Formula, Case, Functional, Remark, Result
Mo(110) with 3.6 Br per nm² on its terrace, "etch step *MoBr3 + *Br → MoBr4(g) (the Mo is an adatom, and takes Br from the terrace), 1.12 nm² cell", r2SCAN+rVV10, not checked against measurements; the initial surface has a lower form, "ΔE_r for forming the adsorbed products, before they desorb -0.12 eV"
amorphous SiO2 with 4.1 OH per 100 Å² of surface, "reaction O-H* + RuO4 → O-RuO3(OH)* at a full inhibitor layer of pivalic acid (bound by tBuCOOH + OH* → C5H9O2* + H2O; 2.8 per nm²), less one molecule per cell,, slab cell with a surface area of 1.45 nm²", HSE06-D3(BJ)//r2SCAN+rVV10, not checked against measurements; its electronic state is in doubt; one patch of a glass that a learned potential made; the slab has a lower form, "reaction energy with the products still adsorbed, referenced to the separated reactants 0.70 eV"
bare Ru(0001), "reaction Ru(C6H6)(chd) → C12H13Ru* + H* (by C-H scission; Ru(C6H6)(chd) = (benzene)(1,3-cyclohexadiene)ruthenium) at a full inhibitor layer of acetylacetone (enol) (bound by Hacac → C5H7O2* + ½ H2; 2.5 per nm²), less one molecule per cell,, 1.57 nm² cell", rev-vdW-DF2//r2SCAN+rVV10, not checked against measurements; a spectator ligand has slipped on or left its metal; its electronic state is in doubt, "reaction energy with the products still adsorbed, referenced to the separated reactants -0.25 eV"
clean (110) facet of W, "reaction HfCp(NMe2)3 → C11H22HfN3* + H* (by C-H scission; HfCp(NMe2)3 = (cyclopentadienyl)tris(dimethylamido)hafnium) at a full inhibitor layer of 3-hexyne (bound by hexyne → C6H9* + ½ H2; 3.4 per nm²), slab cell with a surface area of 1.48 nm²", optB88-vdW//r2SCAN+rVV10, "not checked against measurements; a product has no bond to the surface, and might desorb", "reaction energy with the products still adsorbed, referenced to the separated reactants 0.22 eV"